Task: estimate the harmonic transition-state theory on rev-vdW-DF2 result for the dissociation of adsorbed CH3C(CH3)OH into adsorbed CH3C(CH2)OH and H on Co(0001) (remark: this method missed its lab check on barriers).
Answer: log10 of the rate constant of the forward reaction in s⁻¹ at 200 °C 9.5, log10 of the rate constant of the forward reaction in s⁻¹ at 300 °C 10.1, log10 of the rate constant of the forward reaction in s⁻¹ at 400 °C 10.5 and log10 of the reverse reaction rate per site in s⁻¹ at unit coverages and 300 °C 4.3

Q: What does harmonic transition-state theory on RPBE//rev-vdW-DF2 give for CH3NC(C)O* → CH3NCO* + C* on Ru(10-11)?
A: The log10 of the rate constant of the forward reaction in s⁻¹ at 200 °C is 6.4, the log10 of the rate constant of the forward reaction in s⁻¹ at 300 °C is 7.6, the log10 of the rate constant of the forward reaction in s⁻¹ at 400 °C is 8.4 and the log10 of the reverse reaction rate per site in s⁻¹ at unit coverages and 300 °C is 1.9.

Task: estimate the harmonic transition-state theory on optB88-vdW//rev-vdW-DF2 result for dissociation of adsorbed AlH(acac) into adsorbed AlH and adsorbed acetylacetonate on the (111) surface of Ir (acac: acetylacetonate) (remark: the same calculation in rev-vdW-DF2 missed its lab check on barriers; the barrier may be far too high, as the path may not begin at the reactant's lowest pose; DFT didn't follow the whole path).
Answer: log10 of the rate constant of the forward reaction in s⁻¹ at 200 °C -8.7, log10 of the rate constant of the forward reaction in s⁻¹ at 300 °C -4.9, log10 of the rate constant of the forward reaction in s⁻¹ at 400 °C -2.3 and log10 of the reverse reaction rate per site in s⁻¹ at unit coverages and 300 °C 11.0

Task: estimate the harmonic transition-state theory on optB88-vdW//rev-vdW-DF2 result for the transformation of surface-bound Ti(NH)Br2 into surface-bound Ti(HBr)NBr on the nitrogen/titanium-terminated (100) face of TiN (remark: the same calculation in rev-vdW-DF2 missed its lab check on barriers).
Answer: log10 of the rate constant of the forward reaction in s⁻¹ at 200 °C -17.0, log10 of the rate constant of the forward reaction in s⁻¹ at 300 °C -11.7, log10 of the rate constant of the forward reaction in s⁻¹ at 400 °C -7.9 and log10 of the reverse rate constant in s⁻¹ at 300 °C 11.6

Task: estimate the harmonic transition-state theory on optB88-vdW//rev-vdW-DF2 result for the surface reaction Al(N(CH3)2)3(ads) + TiBr4(ads) → Al(N(CH3)2)3Br(ads) + TiBr3(ads) on Al-terminated Al3Ti(110) (remark: the same calculation in rev-vdW-DF2 missed its lab check on barriers; the program warned about an electronic state).
Answer: log10 k_fwd (s⁻¹ per site, unit coverages) at 200 °C 2.1, log10 k_fwd (s⁻¹ per site, unit coverages) at 300 °C 4.1, log10 k_fwd (s⁻¹ per site, unit coverages) at 400 °C 5.5 and log10 of the reverse reaction rate per site in s⁻¹ at unit coverages and 300 °C 8.0

Q: What does harmonic transition-state theory on optB88-vdW//rev-vdW-DF2 give for the reaction Mo(CH2CHCH2)(Cp)* → Mo(Cp)* + CH2CHCH2* on Mo(110) (remark: the same calculation in rev-vdW-DF2 missed its lab check on barriers)?
A: The log10 of the rate constant of the forward reaction in s⁻¹ at 200 °C is 7.7, the log10 of the rate constant of the forward reaction in s⁻¹ at 300 °C is 8.7, the log10 of the rate constant of the forward reaction in s⁻¹ at 400 °C is 9.3 and the log10 of the reverse reaction rate per site in s⁻¹ at unit coverages and 300 °C is 6.9.

Task: estimate the harmonic transition-state theory on RPBE//rev-vdW-DF2 result for the loss of one H atom from adsorbed CNH2 to the Ni/Si-terminated NiSi(111) surface, leaving CNH* and H*.
Answer: log10 of the rate constant of the forward reaction in s⁻¹ at 200 °C 6.3, log10 of the rate constant of the forward reaction in s⁻¹ at 300 °C 7.5, log10 of the rate constant of the forward reaction in s⁻¹ at 400 °C 8.4 and log10 of the reverse reaction rate per site in s⁻¹ at unit coverages and 300 °C 3.6

Task: estimate the harmonic transition-state theory on rev-vdW-DF2 result for the reaction cyclo[C(CH3)(O)CHCHCHCH]* → (MeCp)* + O* on Rh(211) (remark: this method missed its lab check on barriers).
Answer: log10 of the rate constant of the forward reaction in s⁻¹ at 200 °C 8.6, log10 of the rate constant of the forward reaction in s⁻¹ at 300 °C 9.4, log10 of the rate constant of the forward reaction in s⁻¹ at 400 °C 9.9 and log10 of the reverse reaction rate per site in s⁻¹ at unit coverages and 300 °C 0.1

Q: What does harmonic transition-state theory on optB88-vdW//rev-vdW-DF2 give for the decomposition AlI4* → AlI3* + I* over Al-terminated γ-TiAl(110) (remark: the same calculation in rev-vdW-DF2 missed its lab check on barriers; a reactant or product has no intact minimum)?
A: The log10 of the rate constant of the forward reaction in s⁻¹ at 200 °C is 12.1, the log10 of the rate constant of the forward reaction in s⁻¹ at 300 °C is 12.1 and the log10 of the rate constant of the forward reaction in s⁻¹ at 400 °C is 12.1.

Q: What does harmonic transition-state theory on rev-vdW-DF2 give for the reaction SiH3SiH* → SiH3* + SiH* on Co/Si-terminated CoSi(100) (remark: this method missed its lab check on barriers)?
A: The log10 of the rate constant of the forward reaction in s⁻¹ at 200 °C is 9.0, the log10 of the rate constant of the forward reaction in s⁻¹ at 300 °C is 9.7, the log10 of the rate constant of the forward reaction in s⁻¹ at 400 °C is 10.1 and the log10 of the reverse reaction rate per site in s⁻¹ at unit coverages and 300 °C is 10.9.

Q: What does harmonic transition-state theory on RPBE//rev-vdW-DF2 give for the splitting of surface-bound MoNF2 into surface-bound MoF2 and one nitrogen adatom on the (001) face of beta-Mo2N terminated by molybdenum and nitrogen (remark: the saddle has no imaginary mode on a rigid slab; the barrier may be too low, as DFT didn't follow the whole path)?
A: The log10 of the rate constant of the forward reaction in s⁻¹ at 200 °C is -0.4, the log10 of the rate constant of the forward reaction in s⁻¹ at 300 °C is 2.0, the log10 of the rate constant of the forward reaction in s⁻¹ at 400 °C is 3.7 and the log10 of the reverse reaction rate per site in s⁻¹ at unit coverages and 300 °C is 3.3.

Q: What does harmonic transition-state theory on rev-vdW-DF2 give for the step in which adsorbed Al(CH3)3 and adsorbed RhCl(PF3)2 react to give adsorbed Al(CH3)3Cl and adsorbed Rh(PF3)2 on Al/Rh-terminated RhAl(110) (remark: this method missed its lab check on barriers; only an estimate, as no saddle converged)?
A: The log10 k_fwd (s⁻¹ per site, unit coverages) at 200 °C is 9.7, the log10 k_fwd (s⁻¹ per site, unit coverages) at 300 °C is 10.0 and the log10 k_fwd (s⁻¹ per site, unit coverages) at 400 °C is 10.2.

Q: What does harmonic transition-state theory on r²SCAN+rVV10//rev-vdW-DF2 give for the reaction CH2* → CH* + H* on Hf/N-terminated HfN(100) (remark: the same calculation in rev-vdW-DF2 missed its lab check on barriers; the program warned about an electronic state)?
A: The log10 of the rate constant of the forward reaction in s⁻¹ at 200 °C is -5.8, the log10 of the rate constant of the forward reaction in s⁻¹ at 300 °C is -2.6, the log10 of the rate constant of the forward reaction in s⁻¹ at 400 °C is -0.3 and the log10 of the reverse reaction rate per site in s⁻¹ at unit coverages and 300 °C is 2.3.

Task: estimate the harmonic transition-state theory on r²SCAN+rVV10//rev-vdW-DF2 result for the Al-terminated Al3Ta(110) surface reaction Cp → cyclo[CCHCHCHCH] + H (all species adsorbed) (remark: the same calculation in rev-vdW-DF2 missed its lab check on barriers).
Answer: log10 of the rate constant of the forward reaction in s⁻¹ at 200 °C -2.1, log10 of the rate constant of the forward reaction in s⁻¹ at 300 °C 0.5, log10 of the rate constant of the forward reaction in s⁻¹ at 400 °C 2.3 and log10 of the reverse reaction rate per site in s⁻¹ at unit coverages and 300 °C 8.0

Q: What does harmonic transition-state theory on r²SCAN+rVV10//rev-vdW-DF2 give for the reaction Ir(EtCp)* + H* → Ir* + EtCpH* on Al/Ir-terminated IrAl(110) (EtCpH: 1-ethylcyclopentadiene) (remark: the same calculation in rev-vdW-DF2 missed its lab check on barriers; a much lower path may exist; DFT didn't follow the whole path)?
A: The log10 k_fwd (s⁻¹ per site, unit coverages) at 200 °C is -12.2, the log10 k_fwd (s⁻¹ per site, unit coverages) at 300 °C is -8.0, the log10 k_fwd (s⁻¹ per site, unit coverages) at 400 °C is -5.1 and the log10 of the reverse reaction rate per site in s⁻¹ at unit coverages and 300 °C is 4.5.

Q: What does harmonic transition-state theory on r²SCAN+rVV10//rev-vdW-DF2 give for WOI4(a) → WOI3(a) + I(a) on the Si-terminated (112) face of the tetragonal polymorph of WSi2 (remark: the same calculation in rev-vdW-DF2 missed its lab check on barriers; the surface itself rearranges)?
A: The log10 of the rate constant of the forward reaction in s⁻¹ at 200 °C is 10.6, the log10 of the rate constant of the forward reaction in s⁻¹ at 300 °C is 11.0, the log10 of the rate constant of the forward reaction in s⁻¹ at 400 °C is 11.2, the log10 of the reverse reaction rate per site in s⁻¹ at unit coverages and 300 °C is 0.8 and the log10 of the reactive uptake coefficient per gas-surface collision at T = 300 °C is 0.0.